Simulation summary

Task: estimate the DFT-PBE result for the neutral germanium self-interstitial in GeSiCSn (No. 160) (28-atom cell, from the pure elements) (remark: doubtful: it includes the strain energy of another functional's geometry).
Answer: defect formation energy 4.29 eV

Task: estimate the PET-MAD-S 1.6 (machine-learned potential) result for a neutral sulfur-on-tungsten antisite in a sheet of WS₂ (36-atom cell, W-rich).
Answer: defect formation energy 7.24 eV

Q: What does DFT (r2SCAN) give for a neutral titanium monovacancy in C54 TiSi₂ (36-atom cell, Si-rich) (remark: doubtful: it includes the strain energy of another functional's geometry)?
A: The defect formation energy is 2.51 eV.

Task: estimate the PET-OMAD-S (machine-learned potential) result for a neutral Sr vacancy in SrZrAs2 (R-3m) (28-atom cell, from the pure elements).
Answer: defect formation energy 4.02 eV

Q: What does rSCAN give for neutral hydrogen at an interstitial site in rutile SnO₂ (24-atom cell, O-rich) (remark: doubtful: it includes the strain energy of another functional's geometry)?
A: The defect formation energy is 1.07 eV.

Task: estimate the r²SCAN+rVV10 result for a neutral silicon monovacancy (site 1 of 2) in ordered Hf₀.₅Zr₀.₅SiO₄ (No. 119) (36-atom cell, from the pure elements) (remark: doubtful: it includes the strain energy of another functional's geometry).
Answer: defect formation energy 15.87 eV

Task: estimate the DFT (LDA) result for a neutral yttrium monovacancy (site 3 of 3) in InSc₂Y₃P₆ (No. 156) (48-atom cell, from the pure elements) (remark: doubtful: it includes the strain energy of another functional's geometry).
Answer: defect formation energy 6.31 eV

Task: estimate the PET-OMat-S (machine-learned potential) result for a neutral Si vacancy (next to 4 Co) in Co3NiSi8 (Pmmm) (24-atom cell, from the pure elements).
Answer: defect formation energy 2.03 eV

Q: What does MACE-MPA-0 (machine-learned potential) give for a neutral oxygen monovacancy (3-fold site) in BiSbO₄ (No. 65) (24-atom cell, from the pure elements)?
A: The defect formation energy is 2.01 eV.

Q: What does DFT (LDA) give for neutral fluorine at an interstitial site in ordered Si₀.₅Ge₀.₅ (No. 51) (under +3% of biaxial strain in the (010) plane ({110} on the underlying cubic axes), 32-atom cell, Si-rich) (remark: doubtful: it includes the strain energy of another functional's geometry)?
A: The defect formation energy is -2.41 eV.

Q: What does DFT (r2SCAN) give for a neutral silicon monovacancy in 2H-SiC (48-atom cell, C-rich) (remark: doubtful: it includes the strain energy of another functional's geometry)?
A: The defect formation energy is 7.38 eV.

Q: What does DFT-PBE give for a neutral nitrogen monovacancy (next to 2 Sc and 4 Ti) in TiScN₂ (No. 59) (32-atom cell, from the pure elements)?
A: The defect formation energy is 3.13 eV.

Task: estimate the PET-OMAD-S (machine-learned potential) result for a neutral Nb vacancy in NbWMoSi6 (I4mm) (36-atom cell, from the pure elements).
Answer: defect formation energy 4.49 eV

Task: estimate the DFT-PBEsol result for a neutral tantalum monovacancy in Ta₂HfC₃ (No. 164) (24-atom cell, from the pure elements).
Answer: defect formation energy 5.93 eV

Task: estimate the DFT-PBE result for neutral hydrogen at an interstitial site in LiF (No. 139) (under +0.5% of biaxial strain in the (001) plane, 32-atom cell, F-rich).
Answer: defect formation energy 3.62 eV

Task: estimate the rVV10 result for a neutral tin monovacancy in ordered Sn₀.₂₅Ge₀.₇₅S₀.₅Se₀.₅ (No. 6) (32-atom cell, from the pure elements).
Answer: defect formation energy 2.09 eV

Task: estimate the DFT-PBE result for a neutral Ca-on-Mg antisite in CaMgHf2P4 (P4/mmm) (64-atom cell, from the pure elements).
Answer: defect formation energy -1.11 eV

Q: What does DFT (r2SCAN) give for a neutral chlorine monovacancy in ordered KBr₀.₅Cl₀.₅ (No. 123) (32-atom cell, from the pure elements)?
A: The defect formation energy is 4.87 eV.

Task: estimate the WC result for a neutral aluminum-on-nickel antisite (9-fold site) in AlNiY (No. 189) (27-atom cell, from the pure elements) (remark: doubtful: it includes the strain energy of another functional's geometry).
Answer: defect formation energy 0.41 eV

Q: What does DFT-PBE give for neutral copper at an interstitial site in MnMgS₂ (No. 6) (32-atom cell, from the pure elements)?
A: The defect formation energy is 1.29 eV.

Q: What does DFT-PBEsol give for a neutral selenium-on-arsenic antisite in LiAsSe₂ (No. 12) (32-atom cell, from the pure elements)?
A: The defect formation energy is 0.66 eV.

Q: What does PET-MAD-S 1.6 (machine-learned potential) give for a neutral molybdenum monovacancy in MoTiS₂Se₂ (No. 156) (24-atom cell, from the pure elements) (remark: doubtful: it includes the strain energy of another functional's geometry)?
A: The defect formation energy is 5.20 eV.

Task: estimate the DFT (r2SCAN) result for a neutral molybdenum-on-vanadium antisite in VMoS₂Te₂ (No. 156) (24-atom cell, from the pure elements) (remark: doubtful: it includes the strain energy of another functional's geometry).
Answer: defect formation energy 0.74 eV

Task: estimate the DFT-PBEsol result for the neutral oxygen self-interstitial in calcite-type ZnCO₃ (40-atom cell, from the pure elements).
Answer: defect formation energy 2.89 eV